ZrTiNi2Ge4 (space group P4mm) (5 GPa) was studied in HISS, where its electronic density of states near the Fermi level (within about 0.2 eV) equals 0.342 states/eV per atom.
MnAl2Si (space group P6_3/mmc) was studied in rMS-RPBEl, where its electronic density of states near the Fermi level (within about 0.2 eV) equals 0.440 states/eV per atom.
Within rev-vdW-DF2, CaAl2Ge2 (space group P-3m1) (at the lattice parameters of YAl2Ge2) is found to have an electronic density of states near the Fermi level (within about 0.2 eV) of 0.201 states/eV per atom.
RhPt5 (space group C2/m) (ε = +3.6% along [100], all other strain components zero) was studied in HSEsol, where its electronic density of states near the Fermi level (within about 0.2 eV) equals 1.307 states/eV per atom, its strain energy per atom equals 20.75 meV atom⁻¹ and its uniaxial stress σ (positive in tension) equals 11.68 GPa.
Within DFT-HSE06, Zn4La (space group I4/mmm) is found to have an electronic density of states near the Fermi level (within about 0.2 eV) of 0.215 states/eV per atom.
YCuSn (space group P6_3mc) was studied in MS2, where its electronic density of states near the Fermi level (within about 0.2 eV) equals 0.158 states/eV per atom.
Within DFT-PBEsol, Rh2CuAl (space group P4/mmm) is found to have an electronic density of states near the Fermi level (within about 0.2 eV) of 0.989 states/eV per atom, a mean carrier speed at the Fermi energy of 2.855 10⁵ m/s, a Hill-averaged shear modulus GH of 88.60 GPa, a polycrystalline Young's modulus (Hill) of 234.1 GPa, a second-order elastic constant C11 of 370.0 GPa and a second-order elastic constant C12 of 102.4 GPa.
Mg4Al (space group Immm) was studied in optB88-vdW, where its electronic density of states near the Fermi level (within about 0.2 eV) equals 0.406 states/eV per atom.
Ba2Hg3Ga (space group Pmm2) (at the lattice parameters of Ba2Ag3Ga) was studied in DFT-PBEsol (remark: doubtful), where its electronic density of states near the Fermi level (within about 0.2 eV) equals 0.744 states/eV per atom.
Within MS-B86bl, ZrGa2Si (space group P4/mmm) is found to have an electronic density of states near the Fermi level (within about 0.2 eV) of 0.504 states/eV per atom.
Within DFT-r2SCAN, WNi4 (space group R-3m) (at the lattice parameters of WPd4) is found to have an electronic density of states near the Fermi level (within about 0.2 eV) of 1.315 states/eV per atom, a degree of spin polarisation around EF of -58.24 % and a maximum local spin moment of 0.924 μ_B.
C49 hafnium digermanide (uniaxial strain ε = -1% along [001]) was studied in r2SCAN+SOC, where its electronic density of states near the Fermi level (within about 0.2 eV) equals 0.270 states/eV per atom.
Within DFT-HSE06, NiCu2Sn2 (space group P-6m2) (on the lattice of PdCu2Sn2) is found to have an electronic density of states near the Fermi level (within about 0.2 eV) of 0.245 states/eV per atom.
La2Rh4ZnGe3 (space group P-4m2) was studied in TPSS, where its electronic density of states near the Fermi level (within about 0.2 eV) equals 0.678 states/eV per atom.
Y3O (space group P6_322) (at the lattice parameters of Sc3O) was studied in optB86b-vdW, where its electronic density of states near the Fermi level (within about 0.2 eV) equals 1.024 states/eV per atom.
TaNb4 (space group R-3m) was studied in DFT-HSE06, where its electronic density of states near the Fermi level (within about 0.2 eV) equals 1.125 states/eV per atom.
Within DFT-r2SCAN, Au4Al3 (space group I4/mmm) is found to have an electronic density of states near the Fermi level (within about 0.2 eV) of 0.147 states/eV per atom.
Within r2SCAN+rVV10, AgHg2AlO4 (space group I-42m) is found to have an electronic density of states near the Fermi level (within about 0.2 eV) of 0.256 states/eV per atom.
Within AM05, MoAlB4 (space group P6/mmm) is found to have an electronic density of states near the Fermi level (within about 0.2 eV) of 0.377 states/eV per atom.
Within DFT-r2SCAN, Ta2FeCoPt4 (space group Cmmm) (at the lattice parameters of Ta2FeCoNi4) is found to have an electronic density of states near the Fermi level (within about 0.2 eV) of 0.276 states/eV per atom, a degree of spin polarisation around EF of -7.12 % and a maximum local spin moment of 2.166 μ_B.
Within SCAN, ilmenite MnIrO3 (remark: not the ground state) is found to have an electronic density of states near the Fermi level (within about 0.2 eV) of 0.768 states/eV per atom and a maximum local spin moment of 4.097 μ_B.
TaRhRuCu (space group F-43m) was studied in DFT-PBEsol, where its electronic density of states near the Fermi level (within about 0.2 eV) equals 1.091 states/eV per atom, its mean carrier speed at the Fermi energy equals 2.693 10⁵ m/s, its Hill-averaged shear modulus GH equals 67.18 GPa, its polycrystalline Young's modulus (Hill) equals 185.2 GPa, its second-order elastic constant C11 equals 288.1 GPa and its second-order elastic constant C12 equals 236.8 GPa.
Pt3TeS3Se2 (space group Cm) was studied in HSE06+D3(BJ), where its electronic density of states near the Fermi level (within about 0.2 eV) equals 0.127 states/eV per atom.
Within DFT (LDA), ZnCuSi (space group F-43m) is found to have an electronic density of states near the Fermi level (within about 0.2 eV) of 0.289 states/eV per atom and a mean carrier speed at the Fermi energy of 10.85 10⁵ m/s.